Computed values

## adsorbate-free Rh(111), O atom (in C2CoNO3; bonded to N) of reacted Co(CO)3(NO) (split into C2CoNO3 (on Rh) and CO (on Rh)), adsorption density 1.01 nm⁻²
RPBE ΔSCF on r²SCAN+rVV10 geometries results
remark: its lab check passed, but had no case like this; other products may be lower; a charge-transfer final state, so the main line may lie higher
O 1s core-level binding energy relative to E_F (calibrated against one experimental peak): 532.30 eV

## hydroxylated α-cristobalite SiO2(101) (single silanols, 4.9 OH/nm²), surface O atom (bonded to Si, and to Si of the adsorbate; 0.4 Å below the adsorbate-free surface's top heavy atom) beside the adsorbed product of the step O-SiMe3* + H → O-SiMe2(CH2)* + H2 (earlier: SiMe3(NMe2) binds at O-H and loses NMe2 as HNMe2), adsorption density 0.61 nm⁻²
r²SCAN ΔSCF on r²SCAN+rVV10 geometries results
remark: its lab check passed, but had no case like this; the product may have lower forms
O 1s BE (vs. E_vac of the adsorbate-free surface, one-point calibration to experiment): 537.49 eV
O 1s CLS relative to the substrate component: -0.48 eV
initial-state O 1s chemical shift referenced to the substrate signal: -0.36 eV
screening component of the substrate-referenced oxygen 1s binding-energy shift: -0.12 eV

## OH-terminated m-HfO2(-111) (terminal OH: 2.3 nm⁻², bridging OH: 2.3 nm⁻²), O atom (in C8H8O2Ru; bonded to C) of the adsorbed product of the step Ru(chd)(CO)3 → Ru(chd)(CO)2* + CO (chd = 1,3-cyclohexadiene), adsorption density 0.76 nm⁻²
r²SCAN ΔSCF on r²SCAN+rVV10 geometries results
remark: its lab check passed, but had no case like this; the product may have lower forms
O 1s BE (vs. E_vac of the adsorbate-free surface, one-point calibration to experiment): 538.15 eV
O 1s CLS relative to the substrate component: 2.94 eV
initial-state O 1s chemical shift referenced to the substrate signal: 2.10 eV
screening component of the substrate-referenced oxygen 1s binding-energy shift: 0.84 eV

## OH-terminated amorphous InGaZnO4 (6.9 OH nm⁻²), surface O atom (bonded to H, Zn and Ga; donating an H bond to F; 0.5 Å below the adsorbate-free surface's top heavy atom) beside reacted HF (split into F (on Ga) and H (on O)), adsorption density 0.86 nm⁻²
PBEsol ΔSCF on r²SCAN+rVV10 geometries results
remark: its lab check passed, but had no case like this; one small patch, and a learned potential made the glass; the surface is metastable, as it has a lower form; other products may be lower
O 1s BE (vs. E_vac of the adsorbate-free surface, one-point calibration to experiment): 536.51 eV
O 1s CLS relative to the substrate component: 1.86 eV

## distorted cubic TaN(100) without adsorbates, O atom (bonded to H and C, and to Ta of the surface) of intact adsorbed HCOOH, adsorption density 0.65 nm⁻²
RPBE ΔSCF on r²SCAN+rVV10 geometries results
remark: its lab check passed, but had no case like this; the thin slab distorts; the surface is metastable, as it has a lower form; the slab is probably too thin, so it may be 0.4 eV off; at best metastable, as a reacted form is lower
O 1s core-level binding energy relative to E_F (calibrated against one experimental peak): 533.50 eV

## hydroxylated α-Al2O3(0001) termination with 15.3 μ-OH/nm², surface O atom (bonded to 2 Al, and to Ru of the adsorbate; accepting an H bond from O; 0.1 Å below the adsorbate-free surface's top heavy atom) beside the adsorbed product of the step O-H* + RuCp2 → O-Ru(C5H5)* + CpH, adsorption density 0.73 nm⁻²
PBEsol ΔSCF on r²SCAN+rVV10 geometries results
remark: its lab check passed, but had no case like this; the product may have lower forms
O 1s BE (vs. E_vac of the adsorbate-free surface, one-point calibration to experiment): 533.16 eV
O 1s CLS relative to the substrate component: -1.18 eV

## clean (-111) face of ZrO2 in the monoclinic phase, O atom (in CHO2; bonded to C, and to Zr of the surface; one of 2 alike) of reacted HCOOH (split into CHO2 (on Zr) and H (on O)), adsorption density 0.75 nm⁻²
r²SCAN ΔSCF on r²SCAN+rVV10 geometries results
remark: its lab check passed, but had no case like this; other products may be lower
O 1s BE (vs. E_vac of the adsorbate-free surface, one-point calibration to experiment): 537.44 eV
O 1s CLS relative to the substrate component: 2.29 eV
initial-state O 1s chemical shift referenced to the substrate signal: 0.98 eV
screening component of the substrate-referenced oxygen 1s binding-energy shift: 1.31 eV

## bare rutile GeO2(110)
PBEsol ΔSCF on r²SCAN+rVV10 geometries results
remark: its lab check passed, but had no case like this
E_B(O 1s) (interior site ~6 Å deep, E_vac = 0, calibrated to one experimental line): 537.93 eV

## adsorbate-free Ir(111), O atom (bonded to H and O, and to Ir of the surface) of intact adsorbed H2O2, adsorption density 0.98 nm⁻²
PBEsol ΔSCF on r²SCAN+rVV10 geometries results
remark: at best metastable, as a reacted form is lower
O 1s core-level binding energy relative to E_F (calibrated against one experimental peak): 533.13 eV

## adsorbate-free W(110), O atom (bonded to 3 W of the surface) of reacted N2O (split into N2 (on W) and O (on W)), adsorption density 0.88 nm⁻²
RPBE ΔSCF on r²SCAN+rVV10 geometries results
remark: its lab check passed, but had no case like this; other products may be lower
O 1s core-level binding energy relative to E_F (calibrated against one experimental peak): 530.61 eV

## a-HfO2 and a-SiO2 between two TiN(001) electrodes (+1.7 O/nm²), added O atom (bonded to 4 Ti at 1.89 to 1.91 Å; 3.2 Å into the electrode from the electrode's outer plane against the amorphous HfO2) at interstitial O (3.2 Å into the electrode from the electrode's outer plane against the amorphous HfO2) in a stack
r²SCAN ΔSCF results
remark: atoms' shifts narrowly missed their lab check; one small model of the interface
O 1s core-level binding energy referenced to E_F and calibrated against one experimental peak: 530.55 eV

## Si-terminated (0001) surface of 4H-SiC with one hydrogen atom adsorbed on each terminal Si, O atom (in OH; bonded to H, and to Si of the surface; donating an H bond to N) of reacted N2O (split into N2 (with no bond to the surface) and OH (with H from the slab, on Si)), adsorption density 1.02 nm⁻²
PBEsol ΔSCF on r²SCAN+rVV10 geometries results
remark: other products may be lower
O 1s BE (vs. E_vac of the adsorbate-free surface, one-point calibration to experiment): 537.12 eV

## TiN(001)/m-ZrO2(010)/TiN(001) (+5.5 O/nm²), O atom (bonded to 1 H at 1.02 Å, 1 Ti at 2.02 Å and 1 Zr at 2.06 Å; bonded to the added H; 2.0 Å into the monoclinic ZrO2(010) from the electrode's outer plane) at H on O's site (2.0 Å into the monoclinic ZrO2(010) from the electrode's outer plane) in a stack
LAK ΔSCF on r²SCAN geometries results
remark: atoms' shifts narrowly missed their lab check; one small model of the interface; includes a wider rearrangement of the stack; atoms move off their sites; the oxide's binding energies are probably too high
O 1s core-level binding energy referenced to E_F and calibrated against one experimental peak: 531.04 eV

## surface-hydroxylated bixbyite-structured Y2O3(111) bearing 3.1 bridge-bonded OH per nm², O atom (in ClMoO2; bonded to Mo, and to Y of the surface; one of 2 alike) of the adsorbed product of the step O-H* + MoO2Cl2 → O-MoO2Cl* + HCl, adsorption density 0.52 nm⁻²
r²SCAN ΔSCF on r²SCAN+rVV10 geometries results
remark: its lab check passed, but had no case like this; the product may have lower forms; less sure, as electrons probably drifted into a level that the hole pulls down
O 1s BE (vs. E_vac of the adsorbate-free surface, one-point calibration to experiment): 535.74 eV
O 1s CLS relative to the substrate component: 2.84 eV
screening component of the substrate-referenced oxygen 1s binding-energy shift: 0.00 eV

## gaseous dimethoxydimethylsilane (SiMe2(OMe)2), O atom (bonded to C and Si; one of 2 alike), isolated gas-phase molecule
r²SCAN ΔSCF on r²SCAN+rVV10 geometries results
O 1s XPS binding energy on the vacuum scale with single-line experimental calibration: 537.70 eV
shift in O 1s core ionisation energy relative to oxygen attached to 2 H in H2O gas: -2.20 eV
initial-state O 1s chemical shift referenced to O bonded to 2 H atoms in the free H2O molecule: -0.48 eV
core-hole screening part of the O 1s CLS relative to O coordinated to 2 H in an isolated H2O molecule: -1.72 eV

## Ru(0001), with a quarter layer of O in hcp hollows (2×2), O atom (bonded to C) of intact adsorbed CO, coverage 0.99 per nm²
r²SCAN ΔSCF on r²SCAN+rVV10 geometries results
O 1s core-level binding energy relative to E_F (calibrated against one experimental peak): 531.83 eV

## monoclinic HfO2(001) sandwiched between Ti3AlC(001) electrodes, mean line of the regular O atoms 3 to 5.5 Å from the metal in the monoclinic HfO2(001) in a stack
LAK ΔSCF on r²SCAN geometries results
remark: one small model of the interface; the oxide's binding energies are probably too high
O 1s core-level binding energy referenced to E_F and calibrated against one experimental peak: 531.73 eV

## amorphous Al2O3 film on SnO(001), mean line of the regular O atoms inside the SnO in a stack
HSE06 ΔSCF on HSE06+D3(BJ) geometries results
remark: one small model of the interface
energy separation between the O 1s core level and the SnO VBM, after calibration to one experimental XPS peak: 530.23 eV

## OH-terminated β-Ga2O3(010) with 5.8 terminal and 5.8 bridging hydroxyls per nm², O atom (in ClMoO2; bonded to Mo) of the adsorbed product of the step O-H* + MoO2Cl2 → O-MoO2Cl* + HCl, adsorption density 0.73 nm⁻²
PBEsol ΔSCF on r²SCAN+rVV10 geometries results
remark: its lab check passed, but had no case like this; the product may have lower forms
O 1s BE (vs. E_vac of the adsorbate-free surface, one-point calibration to experiment): 536.13 eV
O 1s CLS relative to the substrate component: 0.36 eV

## hydroxylated rutile SnO2(110), with 4.7 terminal OH and 4.7 bridging OH per nm², surface O atom (bonded to 3 Sn; 1.8 Å below the surface's top heavy atom; one of 6 alike)
r²SCAN ΔSCF on r²SCAN+rVV10 geometries results
remark: its lab check passed, but had no case like this
O 1s XPS binding energy on the vacuum scale with single-line experimental calibration: 536.32 eV
O 1s CLS relative to the substrate component: 0.32 eV
initial-state O 1s chemical shift referenced to the substrate signal: 0.20 eV
screening component of the substrate-referenced oxygen 1s binding-energy shift: 0.12 eV

## OH- and H-passivated Si(100)-2×1 (one of each per dimer, OH lining one side of the row and H the other), surface O atom (bonded to H and Si, and to Al of the adsorbate; donating an H bond to O; level with the adsorbate-free surface's top heavy atom) beside intact adsorbed AlHMe2, adsorption density 0.85 nm⁻²
HSE06 ΔSCF on r²SCAN+rVV10 geometries results
remark: its lab check passed, but had no case like this
O 1s BE (vs. E_vac of the adsorbate-free surface, one-point calibration to experiment): 537.48 eV

## Hf0.5Zr0.5O2/SiO2 on a (001)-oriented silicon substrate, mean line of the regular O atoms inside the amorphous SiO2 on the channel's lower face in a stack
PBEsol ΔSCF on HSE06 geometries results
remark: one small model of the interface; includes this model's interface dipole
binding energy of the oxygen 1s core level with respect to the top of the silicon valence band, calibrated on one measured line: 532.43 eV

## bare NiSi(010), in the setting Pnma, whose b is the shortest axis, O atom (bonded to 2 Si and Ni of the surface) of reacted O3 (split into O (on Si) and 2 × O (on Ni and Si)), coverage 0.89 per nm²
PBEsol ΔSCF on r²SCAN+rVV10 geometries results
remark: its lab check passed, but had no case like this; the thin slab distorts; the surface is metastable, as it has a lower form; other products may be lower
O 1s core-level binding energy relative to E_F (calibrated against one experimental peak): 531.20 eV

## bare Cu(111), O atom (bonded to H and C, and to Cu of the surface) of intact adsorbed BuOH, coverage 1.14 per nm²
r²SCAN ΔSCF on r²SCAN+rVV10 geometries results
remark: its lab check passed, but had no case like this
O 1s core-level binding energy relative to E_F (calibrated against one experimental peak): 532.87 eV

## adsorbate-free Ge(100) with buckled Ge-Ge dimers in a p(2×2) arrangement, O atom (in O2; bonded to O, and to Ge of the surface; one of 2 alike) of reacted O3 (split into O (on Ge) and O2 (on Ge)), adsorption density 0.78 nm⁻²
r²SCAN ΔSCF on r²SCAN+rVV10 geometries results
remark: other products may be lower; less sure, as electrons probably drifted into a level that the hole pulls down
O 1s BE (vs. E_vac of the adsorbate-free surface, one-point calibration to experiment): 536.10 eV

## TiN(001)/a-Ta2O5/TiN(001) MIM structure with 5.2 added oxygen atoms per nm², O atom (bonded to 2 Ta at 1.86 to 1.92 Å with an angle of 154°; 4.0 Å into the amorphous Ta2O5 from the electrode's outer plane) in a stack
PBEsol ΔSCF on r²SCAN geometries results
remark: atoms' shifts narrowly missed their lab check; one small model of the interface; the oxide's binding energies are probably too high
O 1s core-level binding energy referenced to E_F and calibrated against one experimental peak: 530.48 eV

## Mo(110)-(2×1) with 0.5 ML of O in threefold hollow sites, surface O atom (bonded to 3 Mo, and to Hf of the adsorbate; 0.2 Å above the adsorbate-free surface's top heavy atom; one of 2 alike) beside reacted HfCl4 (split into Cl3Hf (on Mo and O) and Cl (on Mo)), adsorption density 0.89 nm⁻²
PBEsol ΔSCF on r²SCAN+rVV10 geometries results
remark: its lab check passed, but had no case like this; other products may be lower
O 1s core-level binding energy relative to E_F (calibrated against one experimental peak): 531.18 eV

## hydroxylated anatase TiO2(001) surface (4.7 terminal OH/nm²), surface O atom (bonded to Ti, and to Zn of the adsorbate; accepting an H bond from O; 0.1 Å below the adsorbate-free surface's top heavy atom) beside the adsorbed product of the step O-H* + ZnEt2 → O-ZnEt* + C2H6, adsorption density 0.78 nm⁻²
PBEsol ΔSCF on r²SCAN+rVV10 geometries results
remark: its lab check passed, but had no case like this; the real surface's full reconstruction is left out; the product may have lower forms
O 1s BE (vs. E_vac of the adsorbate-free surface, one-point calibration to experiment): 535.77 eV
O 1s CLS relative to the substrate component: 0.08 eV

## hydroxylated (0001) slab of wurtzite ZnO (bridging OH: 5.6 nm⁻²), surface O atom (bonded to 2 H and Zn; donating 2 H bonds to O; 0.6 Å above the adsorbate-free surface's top heavy atom) beside intact adsorbed MoO2Cl2, adsorption density 0.92 nm⁻²
HSE06 ΔSCF on r²SCAN+rVV10 geometries results
remark: its lab check passed, but had no case like this; the slab has an unscreened polarization field; partly dissociated, with a bond stretched by over 18%; the slab's own field lowers the top's lines by roughly 0.2 eV against the substrate's; a bond of the surface opens
O 1s BE (vs. E_vac of the adsorbate-free surface, one-point calibration to experiment): 536.06 eV
O 1s CLS relative to the substrate component: 2.94 eV

## metal-insulator-metal structure with Ru(0001) electrodes and an amorphous Al2O3 dielectric, O atom (bonded to 2 Al at 1.76 to 1.79 Å and 1 Ru at 2.12 Å; 2.2 Å into the amorphous Al2O3 from the electrode's outer plane) in a stack
LAK ΔSCF on r²SCAN geometries results
remark: atoms' shifts narrowly missed their lab check; one small model of the interface; the stack has a lower, rebuilt form; the oxide's binding energies are probably too high
O 1s core-level binding energy referenced to E_F and calibrated against one experimental peak: 530.07 eV

## clean AlN(10-10) surface, O atom (bonded to C) of intact adsorbed CO, adsorption density 1.08 nm⁻²
r²SCAN ΔSCF on r²SCAN+rVV10 geometries results
remark: its lab check passed, but had no case like this; less sure, as electrons probably drifted into a level that the hole pulls down
O 1s BE (vs. E_vac of the adsorbate-free surface, one-point calibration to experiment): 539.34 eV